{"compound": "Ba2Au6Ge3", "space_group": "#189", "method": "PET-OMAD-S (machine-learned potential)", "bulk modulus [GPa]": 77}
{"compound": "VIr2Te3Se3", "space_group": "#8", "method": "SevenNet-0 (machine-learned potential)", "bulk modulus [GPa]": 66}
{"compound": "Sr3Au2Ga4", "space_group": "C2/m", "method": "MACE-MPA-0 (machine-learned potential)", "bulk modulus [GPa]": 39}
{"compound": "Ag8Al", "space_group": "I4/mmm", "method": "EAM (force field)", "bulk modulus [GPa]": 100}
{"compound": "Hg4Sn2SiGeAs8", "space_group": "#38", "method": "PET-MAD-S 1.6 (machine-learned potential)", "bulk modulus [GPa]": 61}
{"compound": "PdGaF6", "space_group": "P-1", "method": "PBEsol", "bulk modulus [GPa]": 34}
{"compound": "Rb2OsO4", "space_group": "I-42m", "method": "LDA", "bulk modulus [GPa]": 19}
{"compound": "Ti4TaNbP2", "space_group": "#38", "method": "HSE06", "bulk modulus [GPa]": 187}
{"compound": "LaNi4In6", "space_group": "#121", "method": "PBEsol", "bulk modulus [GPa]": 98}
{"compound": "ordered MgSe0.75S0.25", "space_group": "#160", "method": "PBEsol", "bulk modulus [GPa]": 36}
{"compound": "VMoP2", "space_group": "#164", "method": "PET-MAD-S 1.6 (machine-learned potential)", "bulk modulus [GPa]": 201}
{"compound": "Ca2ScMoO6", "space_group": "#12", "method": "r²SCAN", "bulk modulus [GPa]": 166}
{"compound": "Sr2Ag2Zn", "space_group": "C2/m", "method": "r²SCAN", "bulk modulus [GPa]": 37}
{"compound": "V3CoNi2Si3", "space_group": "#156", "method": "MACE-MPA-0 (machine-learned potential)", "bulk modulus [GPa]": 140}
{"compound": "Nb5Mo3", "space_group": "#123", "method": "PBEsol", "bulk modulus [GPa]": 218}
{"compound": "MgZn3Se2TeS", "space_group": "#8", "method": "r²SCAN", "bulk modulus [GPa]": 59}